First-principles data

cubic molybdenum diselenide in Pa-3, at 3 GPa | SevenNet-l3i5 (machine-learned potential) | V/N 19.7 Å^3/atom
rhombohedral ordered Sn1.5Ge1.5N4 in R3 | HSE06@PBE | calculated band gap 1.83 eV
gray tin (tin) | r2SCAN meta-GGA | mass per unit volume 5.574 g/cm³ | mean nearest-neighbour distance 2.843 angstrom | cell length a 6.565 angstrom | average Sn-site bond length (4 nearest neighbors) 2.843 angstrom; vs experiment: density 5.765 g/cm³ (diamond, 293 K), a = 6.46 Å (diamond, gray tin)
GST124, nanosheet, biaxially strained in plane by -2% | DFT (PBEsol) (remark: doubtful) | electron affinity (EA) 3.85 eV
monoclinic Al1 Ga4 In1 N6 in Cm, +2% (010) biaxial strain, out-of-plane dimension fixed | GFN1-xTB (tight binding) | E_strain 7.237 meV per atom | mean in-plane normal stress in the tension-positive convention 4.117 GPa
tetragonal Pb1 S3 Se1 Sn3 in P4/mmm | r2SCAN meta-GGA | V/N 25.8 Å^3/atom
trigonal As2 Ba1 Hg1 Sr1 in P3m1, +1.5% [1-100] uniaxial strain | DFT (PBE) (remark: doubtful) | electronic DOS in a window of about ±0.2 eV centered on the Fermi energy 0.103 states/eV per atom
orthorhombic ordered Sn0.3125Ge0.6875 in Pmm2, -1.5% (010) biaxial strain | DFT (PBEsol) | electronic DOS in a window of about ±0.4 eV centered on the Fermi energy 0.069 states/eV per atom | E_strain 4.365 meV per atom | mean in-plane normal stress in the tension-positive convention -1.786 GPa